Simulation summary

HSE12s gives BaNbS3 [Pm-3m, #221] (ε_biax = +1.5% in the (001) plane, all other strains zero) a calculated Eg of 0.00 eV.
PBEsol+DMFT gives Mg2ScNi9 [R-3m, #166] ((0001) in-plane biaxial strain of -1%) a calculated Eg of 0.00 eV.